## NbReS2Te2 in Imm2
HISS results
DOS near E_F (about ±0.4 eV): 0.374 states/eV per atom

## monoclinic TlNi₃O₆ (thallium nickel oxide) in C2/m, (010) slab, film 8.4 angstroms in thickness
DFT-PBEsol results
magnetic moment: 0.10 Bohr magnetons per atom

## monoclinic ordered Mg₀.₂₅Hg₀.₂₅Zn₀.₅Se₀.₅S₀.₅ in Cm
vdW-DF-C09 results
remark: doubtful
direction-averaged hole mass m_h (harmonic mean): 0.390 mₑ

## ZrTi5 in P-62m, (10-10) surface, 8.9 Å film
DFT-r2SCAN results
E_vac − E_F: 3.23 eV

## Cr4Ru in I4/m
DFT-PBEsol results
lowest optical phonon frequency at Γ (imaginary shown as negative): 158.5 cm^-1

## famatinite Cu3SbS4 in I-42m, Ge substituting for S, 1 in 16
DFT-r2SCAN results
energy of substitution: 1.63 eV

## rhombohedral SrZn₃Sb₃ (strontium zinc antimonide) in R3̄, neutral V_Sr center, 28-atom cell, μ_i = μ_i(pure element)
DFT-HSE06 results
remark: doubtful: it includes the strain energy of another functional's geometry
defect formation enthalpy ΔH_f: 3.90 eV

## orthorhombic Ba-Sr-Pd compound BaSr₂Pd in Cmcm, Hf_Sr center, 1 out of 12
DFT-HSE06 results
energy of substitution: 1.64 eV

## orthorhombic Ta-Nb-W-Mo compound TaNb₂W₂Mo in Cmmm
PET-OMat-S (machine-learned potential) results
lowest optical phonon frequency at Γ (imaginary shown as negative): 55.58 cm^-1

## monoclinic Ti₁₀VSb₅ (titanium vanadium antimonide) in C2, neutral v_Ti center (15-fold site), cell size N_atoms = 32
DFT-PBEsol results
DOS near E_F (about ±0.4 eV): 1.060 states/eV per atom

## RbTlAu2I4 in I222, (001) surface, 13.0 Å film
DFT-HSE06 results
mean nearest-neighbour distance: 2.837 angstrom
slab thickness between the outermost nuclei: 12.77 angstrom
minimum interatomic distance: 2.576 angstrom

## trigonal Fe-Co-Ni compound Fe₃Co₂Ni in P3m1
DFT-HSE06 results
remark: not the ground state
largest local spin magnetic moment μ_spin: 3.102 μB

## tetragonal Mg-Nb-Ir compound Mg₃NbIr₄ in P4/mmm, Pb_Mg center (site 3 of 3), 1 out of 12
DFT-HSE06 results
energy of substitution: 1.28 eV

## zinc-blende MgTe, Ag_Mg center, 1 out of 27
DFT-r2SCAN results
unit cell dimension a: 6.463 angstrom
mean dopant-site bond length (CN = 4): 2.803 angstrom
volume change per atom: -0.107 %

## La2SbO2 in I4/mmm
DFT-PBEsol results
volume: 22.3 A^3/atom

## monoclinic W-Mo compound WMo₁₀ in C2/m
EAM (force field) results
remark: without LO-TO splitting
highest Γ-point phonon frequency: 280 cm^-1